Simulation summary

[MACE-MPA-0 (machine-learned potential)] CuIn4P4Se (R3m) (remark: without LO-TO splitting): highest zone-center phonon = 327 cm⁻¹
[rVV10] copper aluminium ditelluride (CuAlTe2) (Pm): electron effective mass = 0.41 electron masses